compound & space group & system & functional & remark & surface energy σ [J/m²] \\
\hline
Ga3Bi & P63/mmc & (10-10) surface, 17.1 Å film & PBEsol+D3(BJ) & doubtful: it includes the strain energy of another functional's geometry & 0.8 \\
Co$_2$RhFe & I$\bar{4}$m2 & (100) facet, slab thickness = 3.6 Å & r2SCAN+rVV10 & doubtful: it includes the strain energy of another functional's geometry & 2.6 \\